Calculated properties

Compound	Space group	System	Method	Remark	Result
Co (cobalt)	Fm-3m	interstitial C paired with interstitial N, 108-site cell, pair separation 2.65 Å, 2 common host neighbours, C with 6 and N with 6 Co neighbours	r2SCAN meta-GGA	not checked against measurements; r2SCAN overstates cobalt's moment	binding energy of the complex (positive if association is favoured) 0.044 eV
Mo (molybdenum)	Im-3m	Ta_Mo-H_i pair, 108-site supercell, pair separation 1.90 Å, 2 common host neighbors, H coordinated by 3 Mo	PBEsol on rescaled r2SCAN geometries	not checked against measurements	binding energy of the complex (positive if association is favoured) 0.033 eV
CuAl2	I4/mcm	Ru-O pair (Ru on Cu's site and interstitial O), θ phase structure, 96-site supercell, 3.82 Å apart, sharing 1 host neighbour, O beside 4 Al	r2SCAN meta-GGA	not checked against measurements	binding energy of the complex (positive if association is favoured) 0.124 eV
Ru (ruthenium)	P6_3/mmc	complex of two copper atoms replacing two ruthenium atoms, supercell of 96 sites, pair distance 2.63 Å, ideal sites 2.65 Å apart, 4 shared host neighbours	RPBE on rescaled r2SCAN geometries	the same calculation in r2SCAN missed its lab check on indium's pairs in Cu and Ag	binding energy of the complex (positive if association is favoured) 0.217 eV
Cu (copper)	Fm-3m	complex of two molybdenum atoms replacing two copper atoms, supercell of 108 sites, pair distance 3.65 Å, ideal sites 3.57 Å apart, 4 shared host neighbours	RPBE on rescaled r2SCAN geometries	the same calculation in r2SCAN missed its lab check on indium's pairs in Cu and Ag; the interaction reaches far, so further shells and periodic images may matter	binding energy of the complex (positive if association is favoured) 0.150 eV
Rh	Fm-3m	substitutional-interstitial Cl-O pair (Cl on the Rh site), periodic simulation cell of 108 sites	RPBE on rescaled r2SCAN geometries	not checked against measurements; the interaction reaches far, so further shells and periodic images may matter	maximum binding energy among the configurations examined (attraction positive) 1.002 eV
RuAl	Pm-3m	Ti-Ti pair (Ti on Al's site), CsCl type structure, 108-site supercell, 4.24 Å apart, on lattice sites 4.22 Å apart, sharing 2 host neighbours	RPBE on rescaled r2SCAN geometries	not checked against measurements	binding energy of the complex (positive if association is favoured) -0.030 eV
one Sc atom on a free-standing octahedral (1T) ZrS2 monolayer missing one S atom from the upper face and a nearest S atom from the lower face	-	-	RPBE on r2SCAN+rVV10 geometries	the same calculation in r2SCAN+rVV10 missed its lab check; includes a lasting relaxation of the sheet; the empty opening is metastable; a lower state that displaces an atom of the sheet isn't counted	E_sheet + E_free atom − E_sheet+atom at the most stable site 4.42 eV; energy relative to an adatom on the pristine sheet at its deepest site -0.01 eV
Ir (iridium)	Fm-3m	F_Ir–O_Ir defect pair, with both F and O off-center,, supercell of 108 sites, F and O 2.28 Å apart on sites 2.72 Å apart, no host atom adjacent to both, 2 Ir around F, 3 Ir around O	r2SCAN meta-GGA	this method missed its lab check on indium's pairs in Cu and Ag; may include binding to the vacancies beside the guests; the interaction reaches far, so further shells and periodic images may matter	binding energy of the complex (positive if association is favoured) 1.489 eV
lone bismuth adatom on suspended monolayer 1H-WS2 with one oxygen dopant replacing an S atom of the upper face	-	-	rev-vdW-DF2 on r2SCAN+rVV10 geometries	the same calculation in r2SCAN+rVV10 missed its lab check	E_sheet + E_free atom − E_sheet+atom at the most stable site 0.44 eV; ETS (through-sheet penetration, free atom = 0) 8.04 eV; energy relative to an adatom on the pristine sheet at its deepest site -0.11 eV; energy relative to an adatom on the pristine sheet at the transition state for passing through 8.37 eV
one Ta atom on free-standing monolayer 1H-MoS2 with three empty S columns about one ring	-	-	rev-vdW-DF2 on r2SCAN+rVV10 geometries	the same calculation in r2SCAN+rVV10 missed its lab check; at its deepest site the atom has taken the place of one Mo, which it pushed off	E_sheet + E_free atom − E_sheet+atom at the most stable site 8.27 eV; energy relative to an adatom on the pristine sheet at its deepest site -5.11 eV
one Ru atom on a free-standing octahedral (1T) SnS2 monolayer missing one S atom from its upper face	-	-	r2SCAN+rVV10	this method missed its lab check; a lower state that displaces an atom of the sheet isn't counted	E_sheet + E_free atom − E_sheet+atom at the most stable site 6.36 eV; energy at the most stable site relative to bulk Ru 0.32 eV; energy relative to an adatom on the pristine sheet at its deepest site -1.64 eV
Cs adatom on free-standing single-layer 1H-MoS2 with a 21.8° tilt boundary of 5- and 7-fold rings containing S-S bonds	-	-	HSE06+rVV10 on r2SCAN+rVV10 geometries	the same calculation in r2SCAN+rVV10 missed its lab check	E_sheet + E_free atom − E_sheet+atom at the most stable site 3.51 eV; ETS (through-sheet penetration, free atom = 0) 6.26 eV; energy relative to an adatom on the pristine sheet at its deepest site -1.33 eV; energy relative to an adatom on the pristine sheet at the transition state for passing through 8.44 eV
one Br atom on free-standing single-layer 1H-MoS2 with an opposite-face S divacancy of minimal separation	-	-	r2SCAN+rVV10	barely checked against measurements	atomic binding energy at the strongest binding site (free-atom reference, exothermic positive) 3.14 eV; adsorption energy referenced to ½ Br2, at the deepest site -1.99 eV; deepest-site energy referenced to an adatom on the defect-free sheet -2.43 eV
one Cl atom on free-standing single-layer 1H-WSe2 with an opposite-face Se divacancy of minimal separation	-	-	r2SCAN+rVV10	barely checked against measurements	atomic binding energy at the strongest binding site (free-atom reference, exothermic positive) 3.26 eV; adsorption energy referenced to ½ Cl2, at the deepest site -1.97 eV; deepest-site energy referenced to an adatom on the defect-free sheet -2.30 eV
one Cd atom on a free-standing 1H-MoSe2 sheet with a MoSe3 vacancy complex cut from the top side, three Se neighbours of the missing Mo being absent	-	-	RPBE on r2SCAN+rVV10 geometries	the same calculation in r2SCAN+rVV10 missed its lab check	E_sheet + E_free atom − E_sheet+atom at the most stable site 0.27 eV; ETS (through-sheet penetration, free atom = 0) 0.07 eV; energy relative to an adatom on the pristine sheet at its deepest site -0.43 eV; energy relative to an adatom on the pristine sheet at the transition state for passing through -0.08 eV